Within HSE06@PBE, CdHgBe2S4 (space group P3m1) is found to have a computed band gap of 1.80 eV.